Calculated properties

At the DFT (PBE) level, the (001) facet of MoCoSi (Pnma) (10.4 Å thin film) shows a N(E) within ~0.2 eV of EF of 0.931 states/eV per atom. According to DFT (LDA), the (001) facet of MnS (Fm-3m) (14.9 Å thin film) (remark: not the ground state) has a N(E) within ~0.2 eV of EF of 0.787 states/eV per atom, a spin polarisation in the vicinity of the Fermi level of -28.53 % and a largest local magnetic moment (spin contribution) of 3.750 Bohr magnetons. At the DFT (r2SCAN) level, the (0001) surface of W3Re (R-3m) (4.5 Å film) shows a N(E) within ~0.2 eV of EF of 1.133 states/eV per atom. According to DFT (LDA), the (100) facet of rutile CrO2 (P4_2/mnm) (8.8 Å thin film) has a N(E) within ~0.2 eV of EF of 0.377 states/eV per atom, a spin polarisation in the vicinity of the Fermi level of 99.95 % and a largest local magnetic moment (spin contribution) of 2.341 Bohr magnetons. At the RPBE level, a (001)-oriented film of Ag (thickness ≈ 10 Å, Au substituted for the outermost Ag) shows a N(E) within ~0.2 eV of EF of 0.277 states/eV per atom. At the WC level, the (001) facet of fcc Zr (4.5 Å thin film) shows a N(E) within ~0.2 eV of EF of 1.399 states/eV per atom. At the DFT (PBE) level, the (100) facet of ordered Ta0.25Nb0.75N (Imm2) (4.4 Å thin film) shows a N(E) within ~0.2 eV of EF of 0.729 states/eV per atom. According to DFT (PBEsol), the (100) surface of MoReNi4 (C2/m) (7.6 Å film) has a N(E) within ~0.2 eV of EF of 1.098 states/eV per atom. At the DFT (PBE) level, B2 MgLi (Pm-3m) shows a N(E) within ~0.2 eV of EF of 0.412 states/eV per atom and a mean Fermi velocity ⟨vF⟩ of 9.235 10⁵ m/s. According to PBE+D3(BJ), HfTiS2Se2 (Pm) (remark: doubtful) has a N(E) within ~0.2 eV of EF of 0.127 states/eV per atom. According to DFT (r2SCAN), the (001) facet of anti-rutile Ti2N (4.6 Å thin film) has a N(E) within ~0.2 eV of EF of 0.993 states/eV per atom. At the DFT (r2SCAN) level, the (101) facet of Cu2Al3 (I4/mmm) (10.9 Å thin film) shows a N(E) within ~0.2 eV of EF of 0.369 states/eV per atom.